compound	symmetry	theory	result
CdSnF₆	R3̄, no. 148	an optimally tuned hybrid (PBE-based, with a spin-orbit correction)	theoretical direct–fundamental bandgap difference (optimally tuned hybrid functional) 0.00 eV
GaN host cell + 2 Mg + 1 O + 2 H − 2 Ga − 1 N (total charge −1, geometry 328904)	-	PBEsol	relative energy (starting structure = 0) -2.27 eV
BaIr₂Ga₂	I4/mmm, no. 139	DFT-PBE	net spin moment 0.00 μB/atom
SrHf(BO₃)₂	R3̄, no. 148	DD-r2SCANH with spin-orbit coupling	theoretical energy band gap 8.94 eV